{"formula": "NiScAs", "sg": "F-43m, No. 216", "xc": "r2SCAN+rVV10", "remark": "without LO-TO splitting", "highest-frequency Γ mode without LO–TO splitting [cm⁻¹]": 272}
{"formula": "NbKN2", "sg": "Pbca, No. 61", "xc": "a calculation of effective masses (r2SCAN on HSE06's structure, without spin-orbit coupling)", "minimum directional electron effective mass [m_0]": 0.95, "maximum directional electron effective mass [m_0]": 2.08, "electron DOS mass [m_0]": 2.12, "interband spacing to the next-higher band at the electron band edge [eV]": 0.08, "minimum energy separation to the next conduction band for states near the CBM [eV]": 0.00, "splitting between the spin-up and spin-down conduction band minima [eV]": 0.00}